Crystal  System  Functional  Remark  Result
gas-phase protolysis Ru(C2H5)Cp(CO)2 + PH3 → Ru(PH2)Cp(CO)2 + C2H6  -  ωB97X-D3(BJ)  -  entropy change from separated reactants to the transition state on the singlet potential energy surface at 298 K and 1 bar -145.8 J/(mol K); zero-point energy correction to the activation enthalpy from separated reactants (singlet pathway) -3.3 kJ/mol
gas-phase protolytic ligand exchange between RhF6 and CH3CH(CH3)OH forming Rh(CH3CH(CH3)O)F5 and HF  -  ωB97X-D3(BJ)  -  entropy change from the separated reactants to the quartet transition state at 298 K and 1 bar -134.9 J/(mol K); ΔZPE‡ (quartet path, from separated reactants) -6.6 kJ/mol
BBr3 + H2O2 → BBr2OOH + HBr (gas-phase protonolysis)  -  ωB97X-D3(BJ)  -  entropy change from separated reactants to the transition state on the singlet potential energy surface at 298 K and 1 bar -153.6 J/(mol K); zero-point energy correction to the activation enthalpy from separated reactants (singlet pathway) -8.8 kJ/mol
gas-phase abstraction by NH2 from the iridium dicarbonyl Ir(EtCp)(CO)2, yielding Ir(cyclo[C(CH2CH2)CHCHCHCH])(CO)2 and NH3  -  ωB97X-D3(BJ)  -  entropy of activation at 298 K with respect to the free reactants (doublet channel, 1 bar standard state) -152.7 J/(mol K); ΔZPE‡ (doublet, relative to separated reactants) -1.6 kJ/mol
AlHCl2 + H2 → AlH2Cl + HCl (gas-phase protonolysis)  -  ωB97X-D3(BJ)  -  entropy change from separated reactants to the transition state on the singlet potential energy surface at 298 K and 1 bar -107.5 J/(mol K); zero-point energy correction to the activation enthalpy from separated reactants (singlet pathway) 7.9 kJ/mol
BCl(OH)2 + H2O → B(OH)3 + HCl (gas-phase protonolysis)  -  ωB97X-D3(BJ)  -  entropy change from separated reactants to the transition state on the singlet potential energy surface at 298 K and 1 bar -144.0 J/(mol K); zero-point energy correction to the activation enthalpy from separated reactants (singlet pathway) 3.0 kJ/mol
gas-phase reaction CoCp2 + C6H5OH → Co(OC6H5)Cp + CpH  second reactant: a molecular model of a phenolic hydroxyl; surface modeled: an oxidised carbon mask, or a resist  ωB97X-D3(BJ)  -  entropy of activation at 298 K with respect to the free reactants (doublet channel, 1 bar standard state) -177.7 J/(mol K); ΔZPE‡ (doublet, relative to separated reactants) -6.9 kJ/mol
gas-phase metathesis of RhCl3 with SiH3N(CH3)2 to form Rh(N(CH3)2)Cl2 and SiH3Cl  -  ωB97X-D3(BJ)  a ground state's spin is unsure  entropy of activation at 298 K and 1 bar relative to the separated reactants on the triplet path -185.3 J/(mol K); ZPE correction to ΔH‡ (triplet surface, relative to separated reactants) 6.1 kJ/mol
gas-phase ligand exchange between SiBr4 and SiH2I2 to form SiBr3I and SiH2BrI  -  ωB97X-D3(BJ)  -  entropy change from separated reactants to the transition state on the singlet potential energy surface at 298 K and 1 bar -172.7 J/(mol K); zero-point energy correction to the activation enthalpy from separated reactants (singlet pathway) 0.7 kJ/mol
NbCl4F + HF → NbCl3F2 + HCl (gas-phase protonolysis)  -  ωB97X-D3(BJ)  -  entropy change from separated reactants to the transition state on the singlet potential energy surface at 298 K and 1 bar -138.5 J/(mol K); zero-point energy correction to the activation enthalpy from separated reactants (singlet pathway) -3.2 kJ/mol
RuCl2(CO)3 + HCOOH → Ru(HCOO)Cl(CO)3 + HCl (gas-phase protonolysis)  -  ωB97X-D3(BJ)  -  entropy change from separated reactants to the transition state on the singlet potential energy surface at 298 K and 1 bar -183.3 J/(mol K); zero-point energy correction to the activation enthalpy from separated reactants (singlet pathway) -9.2 kJ/mol
the gas-phase ligand exchange MoCp(CO)2(NO) + Al(CH3)3 → Mo(CH3)(CO)2(NO) + Al(CH3)2Cp  -  ωB97X-D3(BJ) (ωB97X-V for some structures)  -  entropy change from separated reactants to the transition state on the singlet potential energy surface at 298 K and 1 bar -190.2 J/(mol K); zero-point energy correction to the activation enthalpy from separated reactants (singlet pathway) -3.2 kJ/mol
the gas-phase protolysis BCl3 + CH3C(O)OH → BCl2OC(CH3)(O) + HCl  -  ωB97X-D3(BJ)  -  entropy change from separated reactants to the transition state on the singlet potential energy surface at 298 K and 1 bar -169.0 J/(mol K); zero-point energy correction to the activation enthalpy from separated reactants (singlet pathway) -6.9 kJ/mol
the gas-phase ligand exchange Mo(CH2CHCH2)4 + SiH3N(CH3)2 → Mo(CH2CHCH2)3(N(CH3)2) + SiH3CH2CHCH2  -  ωB97X-D3(BJ)  -  entropy change from separated reactants to the transition state on the singlet potential energy surface at 298 K and 1 bar -197.3 J/(mol K); zero-point energy correction to the activation enthalpy from separated reactants (singlet pathway) 7.6 kJ/mol
gas-phase protolytic ligand exchange between NbI5 and CH3CH(CH3)OH forming Nb(CH3CH(CH3)O)I4 and HI  -  ωB97X-D3(BJ)  -  entropy change from separated reactants to the transition state on the singlet potential energy surface at 298 K and 1 bar -184.0 J/(mol K); zero-point energy correction to the activation enthalpy from separated reactants (singlet pathway) -13.3 kJ/mol
the gas-phase protolysis Ru(OH)F4 + H2O → Ru(OH)2F3 + HF  -  ωB97X-D3(BJ)  spin-contaminated  entropy of activation at 298 K with respect to the free reactants (doublet channel, 1 bar standard state) -171.3 J/(mol K); ΔZPE‡ (doublet, relative to separated reactants) 4.0 kJ/mol
gas-phase protolysis Ru(acac)3 + HI → Ru(acac)2I + Hacac  Hacac: acetylacetone (enol), acac: acetylacetonate  ωB97X-D3(BJ)  -  entropy of activation at 298 K with respect to the free reactants (doublet channel, 1 bar standard state) -162.1 J/(mol K); ΔZPE‡ (doublet, relative to separated reactants) 15.9 kJ/mol
gas-phase reaction Si(CH3)3(OCH3) + SiCl(OSiH3)3 → SiCl(CH3)3 + Si(OCH3)(OSiH3)3  second reactant: a molecular model of a chloride; surface modeled: silica  ωB97X-D3(BJ)  -  entropy change from separated reactants to the transition state on the singlet potential energy surface at 298 K and 1 bar -218.3 J/(mol K); zero-point energy correction to the activation enthalpy from separated reactants (singlet pathway) 8.5 kJ/mol
the gas-phase ligand exchange IrCl3 + SiH3N(CH3)2 → Ir(N(CH3)2)Cl2 + SiH3Cl  -  ωB97X-D3(BJ)  -  entropy of activation at 298 K and 1 bar relative to the separated reactants on the triplet path -201.2 J/(mol K); ZPE correction to ΔH‡ (triplet surface, relative to separated reactants) 6.0 kJ/mol
gas-phase protolysis Rh(EtCp)(chd) + CH3OH → Rh(CH3O)(chd) + EtCpH  EtCpH: 1-ethylcyclopentadiene, chd: 1,3-cyclohexadiene  ωB97X-D3(BJ)  -  entropy change from separated reactants to the transition state on the singlet potential energy surface at 298 K and 1 bar -162.8 J/(mol K); zero-point energy correction to the activation enthalpy from separated reactants (singlet pathway) -8.5 kJ/mol
homogeneous gas reaction AlCl3 + GeH3 → AlCl2 + GeH3Cl (abstraction route)  -  ωB97X-D3(BJ)  -  entropy of activation at 298 K with respect to the free reactants (doublet channel, 1 bar standard state) -118.6 J/(mol K); ΔZPE‡ (doublet, relative to separated reactants) 3.4 kJ/mol
the gas-phase ligand exchange SiH2(CH3)2 + SiH4 → SiH3CH3 + SiH3CH3  -  ωB97X-D3(BJ)  -  entropy change from separated reactants to the transition state on the singlet potential energy surface at 298 K and 1 bar -145.8 J/(mol K); zero-point energy correction to the activation enthalpy from separated reactants (singlet pathway) 9.9 kJ/mol
the gas-phase ligand exchange Sn(CH3)4 + SiCl(CH3)3 → Sn(CH3)3Cl + Si(CH3)4  -  ωB97X-D3(BJ)  -  entropy change from separated reactants to the transition state on the singlet potential energy surface at 298 K and 1 bar -166.8 J/(mol K); zero-point energy correction to the activation enthalpy from separated reactants (singlet pathway) 4.3 kJ/mol
gas-phase ligand exchange between AlH(CH3)2 and SiF4 to form AlH(CH3)F and SiF3CH3  -  ωB97X-D3(BJ)  -  entropy change from separated reactants to the transition state on the singlet potential energy surface at 298 K and 1 bar -176.6 J/(mol K); zero-point energy correction to the activation enthalpy from separated reactants (singlet pathway) 8.5 kJ/mol